r²SCAN run on LaOS [I4/mmm] finished: distance to the next valence band = 0.00 eV
r²SCAN run on Rb2CsBO3 [No. 59] finished: field gradient Vzz (Cs) = -16.1 ×10²¹ V/m², field gradient's asymmetry (Cs) = 0.19, quadrupole coupling size (Cs) = 1.33 MHz, highest NQR line (Cs) = 0.285 MHz, field gradient Vzz (Rb) = -5.94 ×10²¹ V/m², field gradient's asymmetry (Rb) = 0.32
r2SCAN+rVV10 run on BiCsN [No. 12] finished: mean Bader basin volume (Cs) = 38.9 Å³, mean Bader basin volume (Bi) = 47.4 Å³, mean Bader basin volume (N) = 17.3 Å³
r2SCAN+rVV10 run on C6H5HgN5S2 [C2/c] finished: energy of formation = 0.1 eV/atom